## silanol-terminated SiO₂ (α-cristobalite, (101) face) with 4.9 single ≡Si–OH sites per nm², C atom (in C7H12HfNO2; bonded to 3 H and N; one of 2 alike) of the adsorbed product of the step O-Hf(C5H5)(NMe2)2* + H2O2 → O-Hf(C5H5)(NMe2)(OOH)* + HNMe2 (earlier: HfCp(NMe2)3 binds at O-H and loses NMe2 as HNMe2), coverage 0.61 per nm²
r2SCAN ΔSCF on r2SCAN+rVV10 geometries results
remark: not checked against measurements; the product may have lower forms
core-level C 1s binding-energy shift (relative to C bonded to 3 H and N in gaseous HfCp(NMe2)3): 0.00 eV
initial-state part of the C 1s shift (relative to C bonded to 3 H and N in gaseous HfCp(NMe2)3): 0.37 eV
final-state (screening) part of the C 1s shift (relative to C bonded to 3 H and N in gaseous HfCp(NMe2)3): -0.37 eV

## clean Si(100)-p(2×2) with buckled dimers, C atom (in C5H7O; bonded to 3 H and C; one of 2 alike) of reacted acetylacetone (enol) (split into C5H7O (on Si) and OH (on Si)), coverage 0.85 per nm²
PBEsol ΔSCF on r2SCAN+rVV10 geometries results
remark: not checked against measurements; other products may be lower; less sure, as electrons probably drifted into a level that the hole pulls down
core-level C 1s binding-energy shift (relative to C bonded to 3 H and C in gaseous Hacac, 1.49 Å from its heavy neighbour): -1.19 eV

## bare monoclinic-phase HfO₂ (1̄11) substrate, C atom (bonded to 2 H, N and C; one of 3 alike) of intact adsorbed Hf(NEtMe)4, coverage 0.76 per nm²
PBEsol ΔSCF on r2SCAN+rVV10 geometries results
remark: not checked against measurements
core-level C 1s binding-energy shift (relative to C bonded to 2 H, N and C in gaseous Hf(NEtMe)4): -0.30 eV

## p(2×2)-O/Ir(111) (0.25 ML, fcc hollow), C atom (in C3H9Si; bonded to 3 H and Si; one of 3 alike) of reacted SiHMe3 (split into C3H9Si (on O) and H (on O)), coverage 0.98 per nm²
PBEsol ΔSCF on r2SCAN+rVV10 geometries results
remark: not checked against measurements; other products may be lower
core-level C 1s binding-energy shift (relative to C bonded to 3 H and Si in gaseous SiHMe3, after adding the adsorbate-free surface's work function): -0.73 eV

## bare Mo(110) surface, C atom (bonded to 3 F and C; C-F 1.33 to 1.38 Å, C-C 1.50 Å) of intact adsorbed hexafluoroacetylacetone (enol), coverage 0.89 per nm²
RPBE ΔSCF on r2SCAN+rVV10 geometries results
remark: not checked against measurements
core-level C 1s binding-energy shift (relative to C bonded to 3 F and C in gaseous Hhfac, 1.34, 1.34, 1.34 and 1.52 Å from its heavy neighbours, after adding the adsorbate-free surface's work function): -2.62 eV

## O-precovered Ru(0001) (0.25 ML, hcp sites, 2×2), C atom (bonded to H, 2 C and Mg, and to Ru of the surface) of intact adsorbed MgCp2, coverage 0.99 per nm²
RPBE ΔSCF on r2SCAN+rVV10 geometries results
remark: not checked against measurements; partly dissociated, with a bond stretched by over 18%
core-level C 1s binding-energy shift (relative to C bonded to H, 2 C and Mg in gaseous MgCp2, after adding the adsorbate-free surface's work function): -0.97 eV

## hydroxyl-covered (0001) face of alpha-Al₂O₃ bearing 15.3 bridged OH groups per square nanometre, C atom (in C13H17HfO; bonded to H and 2 C; one of 3 alike) of the adsorbed product of the step O-H* + Hf(MeCp)2Me(OMe) → O-Hf(MeCp)2(OMe)* + CH4, coverage 0.73 per nm²
HSE06 ΔSCF on r2SCAN+rVV10 geometries results
remark: not checked against measurements; the product may have lower forms
core-level C 1s binding-energy shift (relative to C bonded to H, 2 C and Hf in gaseous Hf(MeCp)2Me(OMe), 1.42, 1.42 and 2.50 Å from its heavy neighbours): -2.67 eV

## CoSi₂(111) (bare, Si-Co-Si termination), C atom (bonded to 2 H, O and C) of intact adsorbed EtOH, coverage 0.91 per nm²
RPBE ΔSCF on r2SCAN+rVV10 geometries results
remark: not checked against measurements
core-level C 1s binding-energy shift (relative to C bonded to 2 H, O and C in gaseous EtOH, after adding the adsorbate-free surface's work function): -0.42 eV